Calculated properties

| Formula | Symmetry | Method | Result |
|---|---|---|---|
| Cs2RbIF6 | P-1 | r2SCAN | effective electron mass at 9° to the a direction 1.7 m_0; m$_{e}$* at 11° from b 4.1 m_0; effective electron mass at 7° to the ab-plane normal 5.3 m_0 |
| Cs2O2 | Immm | r2SCAN+rVV10 | elastic stiffness constant C$_{11}$ 40.0 GPa; elastic stiffness constant C$_{12}$ 19.8 GPa; elastic stiffness constant C$_{13}$ 19.1 GPa; elastic stiffness constant C$_{22}$ 49.2 GPa; elastic stiffness constant C$_{23}$ 15.2 GPa; elastic stiffness constant C$_{33}$ 64.0 GPa |
| Y3CoSn2 | Pnma | r2SCAN | magnetization M 0.06 μB/atom |
| HfTa$_{2}$ | P6$_{3}$/mmc | r2SCAN | bulk elastic modulus 163 GPa |
| La$_{4}$P$_{3}$F | Cmmm | r2SCAN+rVV10 | mean Bader atomic volume of lanthanum 23.5 Å³; mean Bader atomic volume of phosphorus 31.1 Å³; mean Bader atomic volume of fluorine 16.6 Å³ |
| Ag$_{2}$Co$_{2}$GeO$_{6}$ | C2/m | r2SCAN+SOC | valence-band spin splitting 0.00 meV; spin-splitting parameter α of the valence band 0.00 eV Å; spin splitting of the conduction band 0.00 meV; coefficient α of the linear-in-k spin splitting in the conduction band 0.00 eV Å |
| Ca$_{3}$PtGe$_{3}$ | C2/m | r2SCAN | mean imaginary dielectric constant ε₂ due to interband transitions at wavelengths of 800 to 2500 nm 14 |
| Li$_{3}$Mg$_{2}$F$_{7}$ | Cmc2$_{1}$ | r2SCAN | electron effective mass along c 0.64 m_0; m$_{e}$* along b 0.66 m_0; electron effective mass along the a axis 0.67 m_0 |
| ZrS$_{2}$IBr | P-1 | r2SCAN+rVV10 shifted to the HSE06 gap | index of refraction at 589 nm for light polarized 16° from the c-axis 2.50; refractive index at 589 nm in a direction 29° from the b axis 2.53; refractive index at 589 nm in a direction 57° from the a axis 2.67 |
| CaIn2Sn2 | Cmcm | r2SCAN | spectral extent of optical hyperbolicity 0.00 eV; mean imaginary dielectric constant ε₂ due to interband transitions at wavelengths of 800 to 2500 nm 77 |
| VMoCr2 | P4/mmm | r2SCAN | shortest Mo–Cr distance 2.58 Å; shortest V–Cr distance 2.58 Å |
| C9H17NO3 | P21 | r2SCAN+rVV10 | number of 2p electrons per carbon atom in filled states 2.8; C 2p-band center vs. VBM (occupied states) -4.04 eV; number of 1s electrons per hydrogen atom in filled states 0.7; H 1s-band center vs. VBM (occupied states) -4.73 eV; number of 2p electrons per oxygen atom in filled states 4.7; O 2p-band center vs. VBM (occupied states) -3.06 eV |
| HfCu$_{12}$ | I4/mmm | r2SCAN | interband part of Im ε(ω) at a photon energy of 0.5 eV 173; interband part of Im ε(ω) at a photon energy of 0.75 eV 72; interband part of Im ε(ω) at a photon energy of 1 eV 39; interband part of Im ε(ω) at a photon energy of 1.25 eV 30; interband part of Im ε(ω) at a photon energy of 1.5 eV 19; interband part of Im ε(ω) at a photon energy of 2 eV 15 |
| YCr$_{2}$Mn$_{10}$ | Cmcm | r2SCAN | E$_{f}$ 0.04 eV per atom |
| CaZn$_{4}$Sn$_{3}$ | P4/mmm | r2SCAN | CIELAB lightness 81; a* -1; yellowness (b*) -5; chroma (C*$_{ab}$) 5 |
| Y$_{4}$GaSe$_{3}$ | Cmmm | r2SCAN | resistivity × MFP, worst axis 24.7 ×10⁻¹⁶ Ω m² |
| C5H7Cl2NO2 | P21/c | r2SCAN+rVV10 shifted to the HSE06 gap | direct-transition absorption onset at α = 1 × 10⁴ cm⁻¹ 4.16 eV; calculated absorption onset energy minus bandgap 0.07 eV; direct-transition absorption onset at α = 10 × 10⁴ cm⁻¹ 4.22 eV; direct optical absorption coefficient α at λ = 589 nm 0.00 per μm; theoretical maximum power conversion efficiency of a 0.5 μm thick solar cell from direct absorption 0.0 % |
| Ti4NiGaN2 | P-6m2 | r2SCAN | E$_{f}$ -1.19 eV per atom |
| LuCu$_{6}$O$_{8}$I | Fm-3m | r2SCAN | CIELAB lightness 58; a* 4; yellowness (b*) -5; chroma (C*$_{ab}$) 6 |
| MnCr$_{2}$S$_{4}$ | C2/m | r2SCAN | effective mass of holes in the b direction 0.78 m_0; hole mass 19° off the c-axis 1.1 m_0; valence-band hole effective mass at an angle of 19° to the reciprocal axis a* 1.6 m_0 |
| Na$_{3}$Co(NO$_{2}$)$_{6}$ | R-3 | HSE06 | calculated E$_{g}$^dir 4.23 eV; calculated E$_{g}$ (with SOC) 4.21 eV |
| BaCa$_{2}$OsO$_{6}$(O$_{2}$) | P-1 | r2SCAN shifted to the HSE06 gap | long-wavelength index of refraction 2.60; ion-clamped dielectric constant 6.75; optical constant n at 589 nm 3.13; static electronic birefringence 0.127; refractive-index anisotropy at 589 nm 0.604; direct-transition absorption onset at α = 1 × 10⁴ cm⁻¹ 1.28 eV |
| RaCaAs2 | P-6m2 | r2SCAN+rVV10 | interband part of Im ε(ω) at a photon energy of 0.5 eV 0.50; interband part of Im ε(ω) at a photon energy of 0.75 eV 0.59; interband part of Im ε(ω) at a photon energy of 1 eV 0.46; interband part of Im ε(ω) at a photon energy of 1.25 eV 0.92; interband part of Im ε(ω) at a photon energy of 1.5 eV 0.91; interband part of Im ε(ω) at a photon energy of 2 eV 4.3 |
| Ag3TcBr7 | Cm | r2SCAN+rVV10 | m$_{e}$* 7.50 m_0 |